DFT results

W10O29 [P2/m] | r2SCAN+U (remark: the magnetic order is undecided) | total magnetic moment per atom 0.01 μB/atom
CuInSeS [I212121] | BSE on r2SCAN | S K-edge linear dichroism 0.09 Mb | E_CBM − E_peak for the first S K-edge XANES peak (BSE) -0.9 eV
Zr2Be2In intermetallic [P4/mbm] | r2SCAN | total magnetic moment per atom 0.00 μB/atom
Ni3Pt2B2 (nickel platinum boride) [C2/m] | r2SCAN, for the best-conducting or the mean polarisation (remark: above a zero of ε1 at 3.31 eV that is too damped to count) | lowest plasmon energy ħω_p (highest-conductivity or averaged polarization) 22.33 eV
cesium difluorophosphate(211) surface [Pnma] | r2SCAN | E_surf 0.14 J/m2
GeSiS4 [I-4] | Meep, on r2SCAN with the gap of HSE06 | zone efficiency of a planar lens at 532 nm 52.5 %
Sr2RuTaO6 (strontium ruthenium tantalum oxide) [P21/c] | r2SCAN | total magnetic moment per atom 0.10 μB/atom
YCoO3 [Pnma] | r2SCAN+U | modulus of rigidity (G) 111 GPa | tensile modulus 285 GPa